Simulation summary

Experiment gives LuAl2 (Fd-3m) a density of 6.552 g/cm³ (X-ray density). According to DFT-r2SCAN, LuAl₂ intermetallic in P6/mmm has a theoretical density of 6.509 g/cm³, an average distance from each atom to its closest neighbor of 2.764 angstrom, a unit cell dimension a of 4.508 angstrom, a cell parameter along the c axis of 3.318 angstrom and an average distance from the Al site to its 3 nearest neighbors of 2.603 angstrom.
According to DFT-r2SCAN, Au₂Pb intermetallic in Fd-3m ((001) biaxial strain, ε = -0.5%) has a theoretical density of 15.40 g/cm³, an average distance from each atom to its closest neighbor of 2.994 angstrom, a minimum first-shell distance around Pb of 3.322 angstrom, a longest Pb bond length in the first coordination shell of 3.479 angstrom and a strain perpendicular to the (001) plane of 0.613 %.
At the DFT-PBEsol level, Sc₈MnCu₂ intermetallic in C2/m shows a theoretical density of 4.231 g/cm³, an average distance from each atom to its closest neighbor of 2.583 angstrom, a unit cell dimension a of 15.49 angstrom, a b-axis lattice constant of 4.714 angstrom, a cell parameter along the c axis of 6.156 angstrom and an angle between the a and c axes of the conventional cell of 108.9 degrees.
At the DFT-r2SCAN level, Na₂AlFeO₄ (sodium aluminum iron oxide) in P2/m shows a theoretical density of 4.025 g/cm³, an average distance from each atom to its closest neighbor of 2.055 angstrom, a unit cell dimension a of 5.109 angstrom, a b-axis lattice constant of 2.945 angstrom, a cell parameter along the c axis of 5.552 angstrom and an angle between the a and c axes of the conventional cell of 107.7 degrees.
At the DFT-r2SCAN level, InCdZnNaS₄ in P1 (P1-ordered, unlike-pair fraction 60%) shows a theoretical density of 3.803 g/cm³, an average distance from each atom to its closest neighbor of 2.412 angstrom, a unit cell dimension a of 7.733 angstrom, a b-axis lattice constant of 8.036 angstrom and a cell parameter along the c axis of 8.151 angstrom.
According to DFT-r2SCAN, W₂CoNi₄Cu intermetallic in P4/mmm has a theoretical density of 12.70 g/cm³, an average distance from each atom to its closest neighbor of 2.553 angstrom, a unit cell dimension a of 3.615 angstrom, a cell parameter along the c axis of 7.251 angstrom and an average distance from the Ni site to its 12 nearest neighbors of 2.559 angstrom.
At the DFT-r2SCAN level, Ca5Au4Ga in P4/mmm shows a theoretical density of 7.408 g/cm³, an average distance from each atom to its closest neighbor of 3.127 angstrom, a unit cell dimension a of 3.631 angstrom, a cell parameter along the c axis of 17.98 angstrom and an average distance from the Ga site to its 14 nearest neighbors of 3.361 angstrom.
At the DFT-r2SCAN level, PbSnBi2 in Fm-3m shows a theoretical density of 10.26 g/cm³, an average distance from each atom to its closest neighbor of 3.394 angstrom, a unit cell dimension a of 7.839 angstrom and an average distance from the Pb site to its 8 nearest neighbors of 3.394 angstrom.